Simulation summary

We ran PBEsol on HfO2 in the monoclinic P21/c phase (clamped to the polar phase's (001) plane at 0% biaxial strain, in its own lowest orientation) (remark: not checked against measurements) and found that its minimum pseudocubic lattice parameter is 5.018 angstrom, its pseudocubic lattice parameter b_pc, with a_pc ≤ b_pc ≤ c_pc is 5.228 angstrom and its longest pseudocubic lattice constant is 5.260 angstrom. When the aqueous conversion of [Cu(C7H3NO4)(H2O)2] (square pyramidal, doublet, ligand bound by 2 carboxyl O and 1 ring N) to [Cu(C7H3NO4)(H2O)3] (octahedral, doublet, ligand bound by 2 carboxyl O and 1 ring N) (balanced by liquid water; ligand, in any protonation state: dipicolinate) is calculated with LC-ωPBE-D3(BJ)/SMD//B3LYP-D4 with no outer waters (remark: not checked against measurements), the change in standard Gibbs free energy at 25 °C is 10.7 kJ mol⁻¹. When the gas-phase dissociative ionization e⁻ + MoCpMe(CO)3 → MoCpMe(CO)2 + CO⁺ + 2 e⁻ is calculated with ωB97M-V//ωB97X-D3(BJ) (remark: not checked against measurements), the E_th (thermochemical, 0 K) is 15.68 eV. We ran HSE06-D3(BJ)//r2SCAN+rVV10 with a ωB97M-V cluster correction on the etch step (*Ge)SiF3 + HF(g) → *GeH + SiF4(g) (HF breaking the last Si-Ge back bond; once the site has reacted with 2 F2) on Si0.5Ge0.5(100)-(2×1) with one F per dimer atom (at a site where one Si atom starts bonded to F at 1.56, F at 1.59, F at 1.59, Ge at 2.36 Å, 1.22 nm² cell) (remark: r2SCAN+rVV10 missed its lab check on barriers; a higher saddle may lie on the way; one random arrangement of the alloy; other bonds change too; the saddle covers only a later part of the step) and found that its activation barrier relative to the initial state is 1.28 eV and its relative energy of the transition state, with the separated reactants as zero is 0.45 eV. We ran r2SCAN+rVV10 on w-Al0.75Sc0.25N:Y with Y at 16.7% of cation sites ((0001) film at +2% biaxial strain, one quasi-random Al28Sc12Y8N48 cell, single domain) (remark: this method missed its lab check) and found that its piezoelectric charge constant d33,f of a clamped film, perpendicular to the film plane is 18.36 pm/V. When the Si(NH2)3-NH2 + H2SO4 reaction in water (Si–N bond breaking, silicon nitride cluster model) (3 further explicit waters, etchant at 1 mol/L, its parts already together, associative path) is calculated with ωB97M-V/C-PCM//B3LYP-D4 (remark: this method missed its lab check), the Gibbs free energy of the reactant complex relative to the separated reactants at 25 °C is -47.0 kJ mol⁻¹, the Gibbs free energy of the first transition state (Si-O bond formation) relative to the separated reactants at 25 °C is -41.6 kJ mol⁻¹, the Gibbs free energy change for forming the intermediate adduct from the separated reactants at 25 °C is -109.5 kJ mol⁻¹, the ΔG(isolated reactants → transition state 2) for cleavage of the Si–N bond at 25 °C is -72.0 kJ mol⁻¹ and the free energy of the product complex with respect to the isolated reactants at 25 °C is -156.3 kJ mol⁻¹. We ran RPBE//rev-vdW-DF2 on the fragmentation of adsorbed SiI3OH into SiI3 and OH adspecies on Si-terminated t-WSi2(112) (remark: not checked against measurements) and found that its reaction energy for separately adsorbed reactants and products is -1.29 eV. When the reaction La* + 3 Cl* + CH3COOH(g) → La vacancy + LaCl2(CH3COO)(g) + HCl(g) at a top La atom (originally bonded to 8 Cl) on (10-10) surface of LaCl3 (1.96 nm² cell) is calculated with r2SCAN+rVV10 (remark: this method missed its lab check on which materials etch), the ΔE_rxn per atom removed (overall reaction) is 4.63 eV. We ran PBEsol on rescaled r2SCAN geometries on interstitial C in TaN in P-6m2 (C takes a site of N and pushes that atom out, under 1 bar each of CH4 and H2, if no compound forms) (remark: not checked against measurements) and found that its log₁₀ c_eq (dissolved C atoms per host atom, T = 100 °C) is -84.3, its log₁₀ c_eq (dissolved C atoms per host atom, T = 400 °C) is -44.2 and its log₁₀ c_eq (dissolved C atoms per host atom, T = 800 °C) is -25.4. We ran ωB97M-V//ωB97X-D3(BJ) on the gas-phase dissociation BMe2(O2CH)⁺ → BMe2⁺ + O2CH (remark: not checked against measurements) and found that its ΔE_diss(0 K) is 1.83 eV. When the reaction Si-O + NH3 → Si-NH2 + H-O of one molecule with one Si-O bond in silicon oxycarbide (amorphous, 9 at% C, 0 at% H, model formula Si42C10O64) (at one 1.67 Å bond picked for a low transition state, with the attacked Si bonded to 4 O, and the leaving O to 2 Si at an angle of 158° to the bond, at the transition state) is calculated with r2SCAN+rVV10 (remark: the glass is a bond-switching model), the Bader charge on the attacked Si atom is 3.23 e, the Bader charge of the leaving oxygen is -1.56 e, the Bader charge of the molecule-derived N is -1.46 e and the Bader charge q(H) of the transferred atom is 0.55 e. When the reaction SiH3* + H* → SiH2* + H2(g) (elimination from an adsorbed fragment; the group's H leaves with the other site's H) at neighbouring atoms of two dimers in one row (Ge-SiH3 and Ge-H) on H/Ge(001)-(2×1), H-covered everywhere but the reaction site (2.56 nm² cell) is calculated with r2SCAN+rVV10 (remark: the path's product lies well above the lowest), the difference in zero-point energy between the separated products and the reactant state (products minus reactant) is -0.15 eV. We ran r2SCAN on the Cu-F pair (Cu on Al's site and F off-centre on a vacant Al site) in Al in Fm-3m, No. 225 (108-site supercell, 3.36 Å apart, on lattice sites 4.88 Å apart, sharing 2 host neighbours, F beside 3 Al) and found that its change in relaxation volume upon pair formation is 0.7 Å3, its largest shift in position of any host atom is 0.17 angstrom, its QTAIM atomic charge q(Cu) is -0.86 e, its shortest Cu-Al interatomic distance is 2.73 angstrom, its displacement of Cu from the ideal lattice site is 0.11 angstrom and its QTAIM atomic charge q(F) is -1.05 e. We ran r2SCAN with semicore states on an In atom (bonded to 5 O at 2.07 to 2.27 Å) in low-density amorphous structure of InGaZnO4 at 5.53 grams per cubic centimetre (defect-free, quenched sample 8) (remark: such values missed their lab check, which had only other elements; a learned potential made the glass) and found that its C_Q(¹¹⁵In) is 192 MHz. When Si-terminated fluorite CoSi2(100) roughened by 0.5 monolayer of its own atoms on random lattice sites (mean of 2 samples, 113 Å² surface cell) is calculated with r2SCAN (remark: not checked against measurements; the bare face reconstructs in this cell), the share of surface-reflected electrons that conserve k∥ is 0.41 and the interband reflection probability of electrons is 0.49. We ran HISS on Rh on Zr's site in monoclinic ZrO2 in P21/c (net spin 3 μB at charge +2 and 2 μB at charge +1) (remark: the same atoms are lower as another defect) and found that its offset ΔQ of the potential energy curve minima for charge states +2 and +1 is 2.61 amu^½ Å and its maximum atomic displacement between charge states +2 and +1 is 0.14 angstrom. When SiH3I* -> SiH3* + I* on IrSi(011) with Si termination, in the b < a < c setting is calculated with harmonic transition-state theory on r2SCAN+rVV10//rev-vdW-DF2 (remark: the same calculation in rev-vdW-DF2 missed its lab check on barriers; the saddle has no imaginary mode on a rigid slab; it probably has a faster way to split; the saddle is mainly another motion than the bond's breaking), the log10(k_1/s⁻¹), forward step, T = 200 °C is 11.9, the log10(k_1/s⁻¹), forward step, T = 300 °C is 12.0, the log10(k_1/s⁻¹), forward step, T = 400 °C is 12.0, the 300 °C reverse rate constant per site at unit coverages, log10(k/s⁻¹) is -3.7 and the log10 of the reactive uptake coefficient per gas-surface collision at T = 300 °C is 0.0. We ran HSE06 on r2SCAN geometries on an O atom (bonded to 5 In; to 4 In without the defect; 3.05 Å from the defect) at an O vacancy (charge +2; the missing O was bonded to 3 In and 1 Zn; nearest metals Zn at 2.5 Å, In at 2.6 Å, In at 2.7 Å, In at 2.7 Å and In at 3.0 Å) in amorphous InZnO_x (In/Zn = 5/1) (remark: such values missed their lab check; a learned potential made the glass) and found that its C_Q(¹⁷O) is 2.46 MHz. When the O-Si pair (O_i–Si_Hf) in HfO4Zr in Pc, No. 7 (polar orthorhombic phase, Hf and Zr in alternate (001) planes, charge -2, on the O site with 2 Hf at 2.04 to 2.13 Å and 1 Zr at 2.17 Å and the O site with 2 Zr at 2.03 to 2.16 Å and 1 Hf at 2.13 Å, atom: Si with 4 O at 1.66 to 1.70 Å, part of the defect) is calculated with r2SCAN ΔSCF (remark: such values missed their lab check; the frozen core may make Si's shifts 10 to 20% too large), the Si 2p core-level binding energy shift relative to substitutional Si on the Hf site in charge state 0 is -0.59 eV, the initial-state contribution to the Si 2p core-level shift relative to substitutional Si on the Hf site in charge state 0 is -0.52 eV and the final-state contribution to the Si 2p core-level shift relative to Si on the Hf site in charge state 0 is -0.07 eV. We ran RPBE//rev-vdW-DF2 on the reaction MoCp(CO)* → Mo(Cp)* + CO* on Mo(110) (remark: this method puts whole depositions too far uphill; close to its periodic image, so may depend on the cell's size) and found that its reaction energy for separately adsorbed reactants and products is 0.38 eV. When benzene adsorbed on bare β-Mo2N(001) (coverage 0.69 per nm², intact) is calculated with r2SCAN+rVV10 (remark: the surface is metastable, as it has a lower form), the surface deformation energy is 0.67 eV, the E(adsorbate in adsorbed geometry) − E(relaxed free adsorbate) is 1.65 eV, the adsorbate-surface interaction energy E_int at the adsorbed geometry is -5.04 eV and the non-local van der Waals contribution to the adsorption energy is -0.65 eV. We ran CCSD(T)//ωB97X-D3(BJ) on gaseous CrOCl2 (name: dichlorooxochromium) (remark: not checked against measurements; a large triples correction; spin-contaminated) and found that its IP_ad is 10.39 eV. We ran HSE06 on r2SCAN geometries on an O atom (bonded to 2 Ga and 1 Zn at 1.84 to 2.06 Å) in amorphous phase of In-Ga-Zn-O with 1:4:1 cation stoichiometry (defect-free, quenched sample 1) (remark: such values missed their lab check; a learned potential made the glass) and found that its C_Q(¹⁷O) is 6.24 MHz. When the reactant complex of the gas-phase abstraction Ru(cymene)(tmm) + OH → Ru(cyclo[C(CH(CH2)(CH3))CHCHC(CH3)CHCH])(tmm) + H2O (doublet; cymene: p-cymene, tmm: trimethylenemethane) is calculated with ωB97M-V//ωB97X-D3(BJ) (remark: not checked against measurements), the enthalpy relative to the separated reactants at 298 K is -126.0 kJ mol⁻¹. We ran r2SCAN on the Ru vacancy on Ru/Si-terminated CsCl-type RuSi(110) (ideal cut) (remark: not checked against measurements) and found that its attempt frequency ν_0 (Vineyard) along [001] is 2.0 THz and its unstable-mode frequency at the saddle point, [001] hop (magnitude) is 2.6 THz. We ran PBEsol ΔSCF on r2SCAN+rVV10 geometries on an F atom (bonded to B; one of 2 alike) of intact adsorbed BF3 on Ir(111)-(2×2) with 0.25 ML of O in fcc sites (coverage 0.98 per nm²) (remark: its lab check passed, but had no case like this; a bond of the surface opens) and found that its fluorine 1s electron binding energy below the Fermi level after calibration against a single experimental peak is 684.68 eV. When Ni(CO)4 adsorbed on Ni-terminated δ-Ni2Si(100) (axes b < a < c) is calculated with RPBE//rev-vdW-DF2 (remark: the same calculation in rev-vdW-DF2 missed its lab check on binding energies; some starts fell apart, so it may be short-lived), the ΔG of adsorption at 200 °C and a pressure of 10 Pa, harmonic adsorbate model is 0.31 eV, the ΔG of adsorption at 300 °C and a pressure of 10 Pa, harmonic adsorbate model is 0.57 eV and the ΔG of adsorption at 400 °C and a pressure of 10 Pa, harmonic adsorbate model is 0.82 eV. When [Zr(C6H6O7)(H2O)5]²⁺(aq) (square antiprismatic, singlet, ligand bound by 1 alcohol O and 2 carboxyl O, protonated at carboxyl O ×2; ligand, in any protonation state: citrate) is calculated with B3LYP-D4/C-PCM with no outer waters, the maximum harmonic frequency ω_max is 3827 cm-1. When layered hexagonal (held flat) Al0.83Sc0.17N with Lu on 16.7% of the cation sites (stress-free, one quasi-random Al32Sc8Lu8N48 cell) is calculated with r2SCAN (remark: not checked against measurements), the energy relative to the wurtzite phase is 136.3 meV per formula unit. When a Ca dopant on an Al site (CaAl) in alpha-Al2O3 (in its lowest form at each charge) is calculated with DD-r2SCAN (remark: not checked against measurements), the lowest eigenvalue of the elastic dipole tensor in charge state -1, with the Fermi level at the VBM (positive for lattice expansion) is 10.6 eV, the P_2 (principal elastic dipole components ordered P_1 ≤ P_2 ≤ P_3, positive = expansive), q = -1, E_F = E_VBM is 27.8 eV and the largest elastic dipole eigenvalue at charge -1, Fermi energy at the valence-band maximum (positive if the lattice expands) is 27.8 eV. When an Al atom (in C2H6Al; bonded to 2 C, and to 2 F of the surface) of reacted AlMe2Cl (split into C2H6Al (on Al and F) and Cl (on Al)) on AlN(0001) slab with three F adatoms per four first-layer Al atoms (coverage 1.00 per nm²) is calculated with HSE06 ΔSCF on r2SCAN+rVV10 geometries (remark: its lab check passed, but had no case like this; the slab has an unscreened polarization field; the slab's own field lowers the top's lines by roughly 0.55 eV against the substrate's; other products may be lower), the Al 2p3/2 binding energy shift relative to the substrate peak is 1.46 eV. We ran RPBE + defect scattering theory on off-center B on Ti's site in Si2Ti in Fddd, No. 70 (with a the shortest axis and c the longest) (remark: not checked against measurements; another form has nearly the same energy) and found that its isotropic average of the dilute-limit defect resistivity per at.% is 25.3 μΩ cm per at.%.